formula & symmetry & case & functional & remark & average transverse strain [%] \\
\hline
InGaAlN$_{3}$ & P3m1 & -2.4% uniaxial strain along [0001] & PBEsol & - & 0.574 \\
InS (indium monosulfide) & I4/mcm & +0.75% uniaxial strain along [110] & r2SCAN & - & -0.200 \\
Mo2S3Se & P3m1 & +3% uniaxial strain along [1-100] & PBE+D3(BJ) & - & -0.526 \\
ZrNbCN & P4mm & -3% uniaxial strain along [001] & PBE & - & 0.454 \\
SrAl$_{4}$ & I4/mmm & +3% uniaxial strain along [001] & PBE & - & -0.792 \\
Li$_{3}$Ag$_{3}$PAs & P3m1 & +0.5% uniaxial strain along [0001] & PBEsol & - & -0.066 \\
LaAgTa$_{2}$O$_{7}$ & I$\bar{4}$m2 & -1% uniaxial strain along [110] & PBEsol & - & 0.371 \\
In2AlGaSSe3 & P3m1 & +0.8% uniaxial strain along [1-100] & PBE+D3(BJ) & - & -0.189 \\
Ga4Se3S & P3m1 & +2% uniaxial strain along [1-100] & PBE+D3(BJ) & - & -0.487 \\
tetragonal strontium titanate & I4/mcm & -1.5% uniaxial strain along [001] & PBEsol & - & 0.433 \\
InGaS$_{3}$ & R$\bar{3}$ & -1.5% uniaxial strain along [0001] & PBE & - & 0.364 \\
ordered Si$_{0.5}$Ge$_{0.5}$ & I$\bar{4}$m2 & +3% uniaxial strain along [110] & PBEsol & - & -0.773 \\
LaH$_{2}$F & P6/mmm & -3% uniaxial strain along [11-20] & PBEsol & - & 0.519 \\
L10 NiFe & - & +1.6% uniaxial strain along [001] & PBEsol & - & -0.560 \\
La$_{2}$NiZnO$_{6}$ & R$\bar{3}$ & +1.5% uniaxial strain along [0001] & PBEsol & - & -0.477 \\
ordered Ga$_{0.5}$Al$_{1.5}$O$_{3}$ & R3 & -3% uniaxial strain along [0001] & PBE & - & 0.610 \\
MgZn$_{3}$S$_{2}$Se$_{2}$ & P3m1 & -0.75% uniaxial strain along [0001] & PBE & - & 0.193 \\
HfSiC$_{2}$ & P6$_{3}$mc & -1.5% uniaxial strain along [11-20] & PBEsol & - & 0.411 \\
TiSn$_{3}$S$_{8}$ & R$\bar{3}$m & +2% uniaxial strain along [1-100] & r2SCAN & - & -0.444 \\
In$_{2}$BAs$_{3}$ & P3m1 & +1% uniaxial strain along [0001] & PBEsol & - & -0.292 \\
ordered In$_{0.5}$Ga$_{1.5}$O$_{3}$ & R3 & -1.5% uniaxial strain along [0001] & PBEsol & - & 0.357 \\
LiAg$_{2}$ & P$\bar{6}$2m & -3.6% uniaxial strain along [1-100] & PBE & - & 1.186 \\
GaN (gallium nitride) & - & +1.5% uniaxial strain along [11-20] & PBEsol & - & -0.372 \\
V$_{2}$Co$_{3}$Cu$_{3}$ & C2/m & -4.5% uniaxial strain along [001] & PBEsol & doubtful & 1.841 \\
rutile titanium dioxide & - & +0.75% uniaxial strain along [001] & PBEsol & - & -0.258 \\
YSc2InN4 & I-4m2 & -1% uniaxial strain along [001] & PBEsol & - & 0.259 \\
TiAl3-type VPt$_{3}$ & - & -3% uniaxial strain along [110] & PBEsol & - & 0.855 \\
La$_{2}$Ru$_{6}$InSi$_{3}$ & Pmm2 & +3% uniaxial strain along [001] & PBEsol & - & -0.999 \\
IrO$_{2}$ (iridium oxide) & P4$_{2}$/mnm & +1% uniaxial strain along [001] & PBE & - & -0.342 \\
ordered In$_{0.5}$Ga$_{0.5}$Sb & P3m1 & -2% uniaxial strain along [1-100] & PBE & - & 0.496 \\
TiMoS$_{4}$ & P$\bar{6}$m2 & +1.5% uniaxial strain along [1-100] & PBE+D3(BJ) & - & -0.323 \\
Ti$_{2}$Si$_{3}$C$_{5}$ & P3m1 & +1.6% uniaxial strain along [1-100] & PBE & - & -0.341 \\